DFT results

## ReO3-type UO3
DFT-r2SCAN results
E_f: -3.22 eV atom⁻¹
experiment: formation enthalpy = -1209 kJ/mol (δ, 298.15 K)

## CsBeScTe3 in Cmcm
DFT-r2SCAN results
E_f: -1.16 eV atom⁻¹

## ThGe (thorium germanide) in Fm-3m
DFT-PBE results
E_f: -0.77 eV atom⁻¹

## ThSnP2O8 in P-1
DFT-r2SCAN results
E_f: -2.75 eV atom⁻¹

## CaGa2O4 in P2/c
DFT-r2SCAN results
E_f: -2.42 eV atom⁻¹

## CaY2SnC in P4/mmm
DFT-r2SCAN results
E_f: -0.69 eV atom⁻¹

## CaAl6 intermetallic in P42/mnm
DFT-PBEsol results
E_f: -0.10 eV atom⁻¹

## ThSi (thorium silicide) in Pnma
DFT-PBE results
E_f: -0.69 eV atom⁻¹
experiment: formation enthalpy = -126 kJ/mol (298 K)

## CsPt2 intermetallic in Fd-3m
DFT-PBE results
E_f: 0.12 eV atom⁻¹

## Rh4Ir5Au intermetallic in P4mm
DFT-PBEsol results
E_f: 0.01 eV atom⁻¹

## BaNi2B2 in I4/mmm
DFT-r2SCAN results
E_f: -0.20 eV atom⁻¹

## ScCoSn intermetallic in Pnma
DFT-r2SCAN results
E_f: -0.45 eV atom⁻¹

## Y2ZrNi2 intermetallic in R-3
DFT-r2SCAN results
E_f: -0.28 eV atom⁻¹

## Hf2Bi intermetallic in I4/mmm
r2SCAN+rVV10 results
E_f: -0.20 eV atom⁻¹

## B2 PdY
DFT-r2SCAN results
E_f: -0.89 eV atom⁻¹
experiment: PdY (phase not stated): formation enthalpy = -190 kJ/mol (298 K, high temperature calorimetry)

## CdP2H6I2 in P21/c
r2SCAN+rVV10 results
E_f: -0.23 eV atom⁻¹